Q: What does DFT-r2SCAN give for rhombohedral BaPbHf₂(BO₃)₄ [No. 148] (temperature: 300)?
A: The lattice thermal conductivity in r2SCAN at 300 K in the best direction is 2.08 W/(m K), the mean lattice thermal conductivity with one isotope of each element at 300 K by the Boltzmann equation in r2SCAN is 1.84 W/(m K), the share of the heat-carrying phonons' scattering that is by four-phonon collisions at 300 K by the Boltzmann equation in r2SCAN is 19.2 %, the free path beyond which half of the heat is carried at 300 K by the Boltzmann equation in r2SCAN is 3.8 nm, the lattice thermal conductivity along a at 300 K by the Boltzmann equation in r2SCAN is 2.08 W/(m K) and the lattice thermal conductivity along b at 300 K by the Boltzmann equation in r2SCAN is 2.08 W/(m K).

Q: What does DFT-r2SCAN give for Ba4AlVO8 [Pc] (temperature: 300)?
A: The lattice thermal conductivity in r2SCAN at 300 K in the best direction is 1.11 W/(m K), the mean lattice thermal conductivity with one isotope of each element at 300 K by the Boltzmann equation in r2SCAN is 0.89 W/(m K), the share of the heat-carrying phonons' scattering that is by four-phonon collisions at 300 K by the Boltzmann equation in r2SCAN is 20.3 %, the free path beyond which half of the heat is carried at 300 K by the Boltzmann equation in r2SCAN is 9.3 nm, the lattice thermal conductivity along a at 300 K by the Boltzmann equation in r2SCAN is 0.80 W/(m K) and the lattice thermal conductivity along b at 300 K by the Boltzmann equation in r2SCAN is 1.11 W/(m K).